First-principles data

r²SCAN + harmonic transition-state theory run on an O vacancy near the interface of HfO2 on GaN(0001), 1.5 Å into the amorphous HfO2 from interface 2, the N face, (000-1), of GaN against HfO2, total charge +1, reaction: H in the O vacancy → the vacancy + H on a nearby anion (remark: one path at one site in one model; only H's modes are counted; no tunnelling; not checked against measurements) finished: hydrogen-to-deuterium isotope effect on the forward reaction rate at 125 °C = 1.8, hydrogen-to-deuterium isotope effect on the forward reaction rate at 400 °C = 1.5, reverse H/D kinetic isotope effect at 125 °C = 3.8, reverse H/D kinetic isotope effect at 400 °C = 2.3
ωB97M-V/SMD//B3LYP-D4 run on Si–O bond cleavage in Si(OSiH₃)F₂-OSiH₃ (a cluster model of SiO₂) by OH⁻ in aqueous solution, 1 further explicit water, etchant at 1 mol/L, associative path (remark: this method missed its lab check; with so few waters the barrier may be far off) finished: in vacuo electronic energy contribution to the free energy of activation at 25 °C = 40.6 kJ/mol, continuum solvation component of the Gibbs free energy barrier at 25 °C = 25.2 kJ/mol, zero-point correction to the Gibbs free energy barrier at 25 °C = -2.8 kJ/mol, thermal enthalpy component of the free energy barrier at 25 °C = -1.9 kJ/mol, entropic barrier −TΔS‡ at 25 °C = 4.0 kJ/mol